DFT results

| Compound | Space group | System | Functional | Remark | Result |
|---|---|---|---|---|---|
| aminated m-HfO₂(001) carrying 3.8 μ2-NH₂ and 3.8 μ2-OH per nm² | - | band of the twist of NH2 bonded to two Hf (mixed with the wag of NH2 bonded to two Hf; one mode per cell) at the reacting site after the step N-H* + HfCl4 → N-HfCl3* + HCl, lateral cell size 1.1 nm² | r²SCAN+rVV10 | such values missed their lab check in r2SCAN+rVV10; the product may have lower forms | ω_harm 701 1/cm; vibrational wavenumber in the harmonic approximation with hydrogen exchanged for deuterium 501 1/cm |
| Mn adatom on Cu(110) | - | - | transition-state theory on PBEsol with r²SCAN+rVV10's prefactor | the same calculation in r2SCAN+rVV10 missed its lab check on barriers | single-path hopping rate in the second most favorable direction at 25 °C 4.2e-09 s⁻¹; single-path hopping rate in the second most favorable direction at 100 °C 6.8e-05 s⁻¹; single-path hopping rate in the second most favorable direction at 250 °C 4.3 s⁻¹; single-path hopping rate in the second most favorable direction at 400 °C 2000 s⁻¹ |
| a-In-Ga-O (cation ratio In:Ga = 1:5) | - | O atom (bonded to 2 In and 1 Ga; 3.21 Å from the defect) at an O vacancy holding one H (charge -1; as H on metal; the missing O was bonded to 1 In and 2 Ga; nearest metals In at 1.8 Å, Ga at 2.0 Å, Ga at 2.2 Å, Ga at 3.3 Å and Ga at 3.5 Å) | LAK on r²SCAN geometries | such values missed their lab check; a learned potential made the glass; metals trap two of the electrons, and in HSE06 such forms are almost never as stable as charge +1 | C_Q(¹⁷O) 3.22 MHz |
| HCOOH* dissociation to CHOH* + O* on Cl/Ru(0001) with 5.9 Cl atoms/nm² | - | simulation cell of 1.02 nm² in the surface plane | harmonic transition-state theory on r²SCAN+rVV10//rev-vdW-DF2 | the same calculation in rev-vdW-DF2 missed its lab check on clean surfaces' barriers; an adsorbed state may be short-lived | log10 of the site-normalized backward rate constant in s⁻¹ at unit coverages, 300 °C 4.8 |
| In2O3 (Ia-3) with Mo on 1.56% of the In sites (4.8×10²⁰ cm⁻³) | - | periodic array of neutral dopants, site beside 6 O, at the undoped r2SCAN lattice, site symmetry -3, no spin-orbit coupling | TASK on r²SCAN geometries | not checked against measurements; another form is close in energy, and other methods may prefer it; dopant states pin the Fermi level, so the carrier count is an estimate | calculated centre of gravity of the majority-spin impurity band in the band gap above the top of the valence band 2.63 eV; calculated onset of the in-gap majority-spin impurity band (VBM set to zero) 2.59 eV; calculated top of the spin-up (majority) in-gap impurity band, referenced to the valence band top 2.63 eV; occupancy of the majority-spin in-gap impurity band 100 %; Mo character of the majority-spin in-gap impurity band 77 %; contribution of the atoms neighboring Mo to the majority-spin in-gap impurity band 11 % |
| fluorine-terminated (101) surface of α-cristobalite SiO₂ with 4.9 F atoms/nm² | - | C atom (in C2H6N; bonded to 3 H and N; one of 2 alike) of reacted Zr(NMe2)4 (split into C6H18FN3Zr (with F from the slab, on O and Si) and C2H6N (on Si)), adsorption density 0.61 nm⁻² | r²SCAN ΔSCF on r²SCAN+rVV10 geometries | its lab check passed, but had no case like this; other products may be lower | C 1s binding energy (referenced to the vacuum level of the adsorbate-free surface, calibrated to one measured line) 291.80 eV |
| elementary reaction MoCl₄* → MoCl₃* + Cl* on Si-terminated MoSi₂(112) (tetragonal phase) at a preadsorbed Si coverage of 16.9 nm⁻² | - | simulation cell of 1.24 nm² in the surface plane | RPBE//rev-vdW-DF2 | the layer has a lower arrangement that the search missed; the surface itself rearranges; counts from the reactant's rearranged layer; the barrier may be too low, as DFT didn't follow the whole path | saddle-point energy with respect to the gaseous reactant -0.83 eV |
| reactant complex of the gas-phase ligand exchange AlH(CH3)2 + Al(N(CH3)2)3 → Al(N(CH3)2)(CH3)2 + AlH(N(CH3)2)2 | - | spin multiplicity 1 | ωB97X-D3(BJ) | - | entropy relative to the separated reactants at 298 K and 1 bar -191.1 J/(mol K); length of the additional Al–Al bond between the two reactants 2.67 Å; Mayer bond order for the extra Al-Al bond linking the two reactants 0.14; length of the extra carbon-aluminum bond connecting the two reaction partners 2.13 Å; Mayer bond order of the additional C–Al bond between the two reactants 0.66; Σq_Hirshfeld (atoms of reactant 1) -0.02 e |
| a-Ga-Zn-O (cation ratio Ga:Zn = 1:1) | - | O atom (bonded to 3 Ga; 3.38 Å from the defect) at an O vacancy (charge 0; the missing O was bonded to 3 Ga; nearest metals Ga at 1.6 Å, Ga at 1.7 Å, Ga at 2.4 Å, Zn at 3.0 Å and Zn at 3.4 Å) | LAK on r²SCAN geometries | such values missed their lab check; a learned potential made the glass | C_Q(¹⁷O) 4.86 MHz |
| GaAs | - | Be_Ga-V_As pair, net moment 1 μB in the +1 state and 0 μB in the 0 state, metastable atomic configuration in the +1 and 0 states | DD-r²SCAN | one charge is never the lowest (negative U); other motions may carry the capture; one vibration describes it poorly; from an extrapolated curve; such barriers missed their lab check, and real ones can be far lower | activation barrier for capture of an electron at charge +1, Marcus model 0.09 eV |
| rutile GeO2 | P42/mnm | vanadium (V, which isn't a vacancy) on Ge's site, charge -1, spin 1, about D2h symmetry, nucleus: V with 6 O at 1.97 Å, part of the defect and with the most spin | DD-PBE0 on HSE06 geometries | transition-metal guests' couplings missed their lab check; the orbital term is left out, and may be large | ⁵¹V isotropic HFCC -124 MHz; b(⁵¹V) (A∥ = a + 2b) 35.5 MHz |
| Ta₄N₅ | I4/m | F trapped at a vacancy of Ta, F coordinated by 2 Ta and 3 N | r²SCAN | - | Bader charge on F -0.70 e; Bader atomic volume of fluorine 9.4 Å^3 |